Q: What does HSE give for a substitutional zinc impurity at the ruthenium site (ZnRu) in Ca2Ru2O7 in I41/amd (on 1 of 8 sublattice sites) (remark: doubtful: the cell isn't fully relaxed)?
A: The substitution energy is 0.00 eV.

Q: What does r²SCAN give for LuTi7Co8 in I4/mmm (near configuration)?
A: The shortest distance between the two Lu atoms is 3.050 Å.

Q: What does GGA-PBEsol give for Y2Sc3 in I4/mmm?
A: The density of states within about 0.4 eV of the Fermi level is 1.735 states/eV per atom.

Task: estimate the r²SCAN result for YPdBC (100) in P4/nmm (5.6-Å-thick slab).
Answer: work function 3.81 eV